crystal; space group; system; functional; remark; result
Ir(001) top electrode / P4mm PbTiO₃(001) / SrO-terminated SrRuO₃(001) bottom electrode stack under short-circuit conditions; -; N = 17 cation planes, TiO₂ termination, cubic-perovskite SrRuO₃ and fcc Ir strained into registry with the film, abrupt monodomain model, down-polarized; RPBE on r2SCAN+rVV10 geometries; "not checked against measurements; carriers spilled into the film in r2SCAN+rVV10, so barriers and fields reflect a pinned band edge, not the interface"; out-of-plane electric field in the film (negative when opposite to the polarization) -2.4 MV/cm
Be at the coincidence interface of Cu(111) with bcc Ta(110); -; one solute atom per 0.78 nm², matched at 14:10 surface cells, rotated by 10.2°, Ta strained by 3.1% and -2.7%; RPBE; "the same calculation in r2SCAN missed its lab check; an idealized interface, with no sites tried inside the Ta; the conductor would break within itself first"; Rice-Wang strengthening energy per solute atom (positive = strengthening, negative = embrittling), solute remaining on the Cu surface 0.22 eV
Si₂Cl₆ on F-functionalized α-cristobalite SiO₂(101) (4.9 F per nm²); -; intact molecule, surface coverage 0.61 nm^-2; HSE06-D3//r2SCAN+rVV10; not checked against measurements; electronic adsorption energy ΔE_ads, exothermic negative -0.57 eV
bixbyite In2O3; Ia-3; Te on O's site, net spin 0 μB at charge +4 and 1 μB at charge +3; DFT-HSE06; "it has rearranged away from the named sites; one charge is never the lowest (negative U); from an extrapolated curve; such values missed their lab check"; "E(q = +3, Req of q = +4) − E(q = +3, Req of q = +3) 1.13 eV; SHR in charge state +3, from the geometry of charge state +4 49"